Calculations on a freestanding ZrO2 membrane with (001) faces and 6 cation layers, derived from the polar oIII polymorph (Pca2_1) (c-axis polarization, (1×2) surface cell, passivated with 2 OH⁻ at the positive polar face and 2 H⁺ at the negative polar face, 1 Y on Zr sites plus 1 H interstitials in a 53 Å² cell, dopants in the top cation layer at the positive polar face) with one-shot HSE06 on r²SCAN+rVV10 orbitals and geometries (remark: not checked against measurements; includes a lasting rearrangement of the host) yield an Y incorporation energy (sources: bixbyite Y2O3 and H2O, sink: monoclinic ZrO2) of -0.978 eV per Y. Calculations on an ordered monolayer of the thiol C4H10S (R-SH → RS* + H*, R = butyl, H* on a surface anion) on pristine AlN(10-10) with BEEF-vdW on rev-vdW-DF2 geometries (remark: not checked against measurements; a small difference, which magnifies errors) yield a differential reaction energy per molecule from 2.59 to 3.24 molecules/nm² (negative = favorable) of -3.2 eV and a differential reaction energy per molecule from 3.24 to 4.32 molecules/nm² (negative = favorable) of -2.7 eV. Calculations on the O self-interstitial in monoclinic ZrO2 (spin-polarized, total moment 1 μB at charge state +1 and 0 μB at charge state 0) with r²SCAN + one-dimensional multiphonon theory with HSE06 coupling (remark: one charge is never the lowest (negative U); one vibration describes it poorly; the host also self-traps holes; from an extrapolated curve; such values missed their lab check badly, and real capture can be far faster) yield a σ_p(T = 300 K) for direct multiphonon capture of a hole at a defect of charge 0 of 6.5e-18 cm². Calculations on Li on Al's site in In3AlAs4 (space group P-43m) (an ordered alloy) with DD-RSH-CAM yield a closest lithium–arsenic distance, charge state -2 of 2.44 Å and an off-centre displacement of the Li atom at charge -2 of 0.02 Å. Calculations on Si on Ga's site next to interstitial H in zinc-blende GaP (space group F-43m) (charge +1, spin 1/2, about C3v symmetry, nucleus: Ga with 4 P at 2.34 to 2.35 Å, 2.34 Å from the atom with the most spin, mean of 3 alike) with HSE06 (remark: this charge is never the stable one; the isotropic part lacks core polarization) yield a principal value of A(⁶⁹Ga) closest to zero of -29.6 MHz, an intermediate-magnitude principal value of the ⁶⁹Ga hyperfine tensor of -30.1 MHz and a principal value of A(⁶⁹Ga) with the greatest magnitude of -34.6 MHz. Calculations on interstitial Be at the Ga core of the 30° Shockley partial in gallium arsenide GaAs (space group F-43m) (Burgers vector 1/6⟨112⟩, line along ⟨110⟩, glide plane (111), core structure: glide set, with its core atoms paired along the line, one defect per 16.0 Å of line) with r²SCAN yield a shortest interatomic distance to Be at the core in charge state +2 of 2.19 Å, a Löwdin charge on Be at the dislocation core in charge state +2 of 1.34 e, a distance from the dislocation core center to the most stable site, q = +2 of 0.8 Å and an excess Voronoi volume of its most stable site in the clean dislocation core, for charge state +2 of 1.5 %. Calculations on the reaction Zr* + 4 F* + H2(g) → ZrHF3(g) + HF(g) at the added Zr atom (originally bonded to 6 F) on β-ZrF4(100) with one added ZrF4 unit (1.54 nm² cell) with rev-vdW-DF2//r²SCAN+rVV10 (remark: r2SCAN+rVV10 missed its lab check on which materials etch) yield an overall reaction energy per atom removed of 3.54 eV. With HSE06 ΔSCF on r²SCAN+rVV10 geometries, we obtain for a C atom (in C4H12HfN2; bonded to 3 H and N; one of 4 alike) of the adsorbed product of the step Hf(NMe2)3* → Hf(NMe2)2* + NMe2* (earlier: Hf(NMe2)4 dissociates at its bond to NMe2) on clean (-111)-oriented monoclinic HfO2 surface (surface coverage 0.76 nm⁻²) (remark: not checked against measurements; the product may have lower forms) a C 1s binding-energy shift relative to gas-phase Hf(NMe2)4 (C bonded to 3 H and N), averaged over 8 atoms of this kind of -0.62 eV. Calculations on the reaction MoO2(acac)2* → MoO2(acac)* + acac* on Mo(321) precovered with 5.4 CH3 per nm² (1.67 nm² cell, acac: acetylacetonate) with harmonic transition-state theory on RPBE//rev-vdW-DF2 (remark: the barrier may be far too high, as the path may not begin at the reactant's lowest pose; the layer rearranges into a higher form than its reference, and a lower one may exist; the search may have missed a lower arrangement of the layer; DFT didn't follow the whole path; may be too fast, as any rise to the separated fragments isn't counted) yield a log10 of the reactive uptake coefficient at 300 °C, excluding site blocking by the layer of -18.7. Calculations on the formation of SiBr2* and Br* from adsorbed SiBr3 on (010)-oriented ScSi with Sc/Si surface termination (Miller indices for c < a < b) with RPBE//rev-vdW-DF2 (remark: not checked against measurements) yield a ΔE_r (each adsorbed species calculated separately) of -1.31 eV. With RPBE, we obtain for interstitial O at the Σ9 (221)[1-10] symmetric tilt grain boundary in CsCl-type NiAl (one solute atom per 0.74 nm²) (remark: not checked against measurements; the cut leaves faces that lie above the crystal's plain ones) a Rice-Wang change in work of separation per solute atom, solute at its most stable site on either fracture surface (negative if embrittling) of -1.16 eV. Calculations on Si on C's site next to interstitial F in 4H-SiC (space group P63mc) (4H polytype, charge +3, on the C site with 4 Si at 1.89 Å, atom: Si with 1 F at 1.72 Å, 1 C at 1.97 Å and 3 Si at 2.17 to 2.56 Å, part of the defect) with HSE06 ΔSCF on r²SCAN geometries (remark: such values missed their lab check; the frozen core may make Si's shifts 10 to 20% too large) yield a Si 2p XPS chemical shift vs. the mean of all silicon sites in the defect-free crystal of 1.59 eV. With r²SCAN+rVV10 on rescaled rev-vdW-DF2 geometries, we obtain for Si/Ti-terminated Ti5Si3(0001) with one Si atom 5.1 Å below the surface replaced by I (remark: the same calculation in rev-vdW-DF2 missed its lab check on pure metals; the slab may have a lower magnetic state; run without spin, though it may be magnetic) a ΔE for host + HI(g) → host with I replacing one Si + ½ H2(g) + Si(s) of 2.52 eV. Calculations on NiCp(NO) adsorbed on Ni/Si-terminated NiSi(111) precovered with 5.2 Cl per nm² (surface cell area 1.16 nm²) with rev-vdW-DF2 (remark: the layer rearranges into a higher form than its reference, and a lower one may exist; the search may have missed a lower arrangement of the layer) yield a d_Ni–N of the adsorbed species of 1.95 Å and a d_N–O of the adsorbed species of 1.45 Å. Calculations on P_Zr in a-Ru50Zr50 (unweighted average over sites) with PBEsol on r²SCAN geometries (remark: not checked against measurements; a learned potential made the glass; only 1 site gave a value; sites were chosen for an easy hop of the host's atom) yield an energy barrier for hopping into an adjacent Zr vacancy of 0.13 eV. With PBEsol on HSE06 geometries, we obtain for the complex formed by Zr incorporated on the Al sublattice and Zr incorporated on the Al sublattice in sapphire (Al2O3) (charge -1, spin 1/2, about Ci symmetry, nucleus: Al with 6 O at 1.83 to 2.11 Å, 2.77 Å from the atom with the most spin, mean of 2 alike) a quadrupole coupling constant C_Q(²⁷Al) of -7.72 MHz and a Voronoi atomic spin population ρ of 0.002 electrons. Calculations on F at the Σ9 (114)[1-10] symmetric tilt grain boundary in fcc Cu (substitutional solute on the Cu site, 3.69 atoms nm⁻²) with r²SCAN (remark: a lower structure may exist; the solute changed the boundary's structure) yield a nearest-neighbour F–Cu spacing (minimum) of 1.99 Å, a nearest-neighbour F–F spacing (minimum) of 2.53 Å, a Bader charge q_B of the F impurity of -0.74 e and a grain boundary expansion relative to the clean boundary, measured along the boundary normal of 0.04 Å. Calculations on a Si vacancy near the SiO2 interface with fully relaxed (001)-oriented Si0.25Ge0.75 (8.0 Å from interface 1 on the Si0.25Ge0.75 side, at a site with 3 Ge and 1 Si nearest neighbours) with TASK (remark: one site in one model; shallow levels aren't counted; includes a wider rearrangement of the stack) yield a stable charge state at the VBM of Si0.25Ge0.75 of 0.00 e and a lowest-energy charge state with the Fermi level at the Si0.25Ge0.75 CBM of -3 e. With PBEsol ΔSCF on HSE06 geometries, we obtain for an O atom (bonded to 2 Si at 1.62 to 1.63 Å with an angle of 151°; 2.3 Å from the defect's centre; 0.3 Å into the amorphous Si4O5N2 from the interface) at interstitial H (charge +1; 1.3 Å into the Si from the interface) in a stack of Si4O5N2 layer on the (001) surface of silicon (remark: atoms' shifts narrowly missed their lab check; one small model of the interface) an O 1s core-electron binding energy shift (ΔCEBE), zeroed at the interior average of the amorphous Si4O5N2 film without the defect of -0.21 eV, an O 1s ΔBE (initial-state part, ref. mean BE inside a-Si4O5N2 without the defect) of 0.65 eV and a core-hole relaxation contribution to the O 1s chemical shift vs. the defect-free a-Si4O5N2 interior average of -0.86 eV. Calculations on dissolved Ir in Os-Al compound OsAl (space group Pm-3m) (Δμ_i ≤ 0 and vacancy E_f ≥ 0 as the only bounds on the rich limits, no limits from other compounds) with PBEsol on r²SCAN geometries (remark: the same calculation in r2SCAN missed its lab check; this route is in doubt) yield an equilibrium E_a for Os-vacancy-assisted diffusion from the ground-state site, Os-rich of 4.41 eV, an Os-rich equilibrium activation enthalpy of diffusion via V_Al, with its most stable site as the zero of energy of 8.42 eV, an Al-rich equilibrium activation enthalpy of diffusion via V_Os, with its most stable site as the zero of energy of 3.71 eV and an equilibrium E_a for Al-vacancy-assisted diffusion from the ground-state site, Al-rich of 10.54 eV. With DD-r²SCAN, we obtain for a missing Ca atom in cubic CaF2 (spin-polarized, total moment 0 μB at charge state 0 and 1 μB at charge state -1) (remark: a lower electronic state was found; other motions may carry the capture; one vibration describes it poorly; such barriers missed their lab check, and real ones can be far lower) a Marcus electron-capture barrier, q = 0 of 0.63 eV. With HSE06 on r²SCAN geometries, we obtain for an O atom (bonded to 1 In, 1 Ga and 1 Zn; 3.83 Å from the defect) at an O vacancy holding one H (charge -1; as H on metal; the missing O was bonded to 3 In and 1 Zn; nearest metals In at 2.1 Å, Zn at 2.3 Å, In at 2.4 Å, In at 2.4 Å and In at 3.1 Å) in a-InGaZnO (In:Ga:Zn = 1:3:6) (remark: such values missed their lab check; a learned potential made the glass; it may ionize in a larger cell; metals trap two of the electrons, and in HSE06 such forms are almost never as stable as charge +1) a nuclear quadrupole coupling constant C_Q of ¹⁷O of 4.98 MHz. With LDA, we obtain for ZrO2:(Sc,Cl) in the polar Pca2₁ phase, 6.25% cation-site Sc and 3.12% anion-site Cl (stress-free, single Zr30Sc2O62Cl2 special quasirandom structure, collective polarization reversal through the nonpolar tetragonal intermediate) (remark: the same calculation in r2SCAN+rVV10 missed its lab check; real films switch at far lower fields) a theoretical intrinsic coercivity from the steepest slope of the polarization-reversal path, forward of 12.2 MV/cm and a backward-switching intrinsic E_c, from the steepest gradient of the energy–polarization path of 9.2 MV/cm. With LDA + Kubo-Greenwood on PBEsol geometries, we obtain for randomly placed Pd atoms on Ta sites in Ta (space group Im-3m) (N_defects/N_sites = 3.0/100, static ions, directional average) a residual resistivity ρ_0 of 10.1 μΩ cm and a concentration-normalised residual resistivity of the defects of 3.4 μΩ cm per % of sites.